Simulation summary

With r2SCAN, we obtain for a (121)-oriented surface of orthorhombic lanthanum nickel oxide (LaNiO₃) (space group Pnma, orthorhombic) a DFT-r2SCAN adsorption energy of atomic hydrogen of -2.001 eV.